crystal, symmetry, case, theory, D(E) averaged from about 0.2 eV below to about 0.2 eV above E_F [states/eV per atom]
Si3C2, #44, at p = 5 GPa, PBE, 0.154
Ga3NPAs, #156, with the lattice vectors of Al3NPAs, LDA, 0.088
TiSnSe4, #164, -, PBE+D3(BJ), 0.209
WTi4C5, #166, -, r2SCAN, 0.212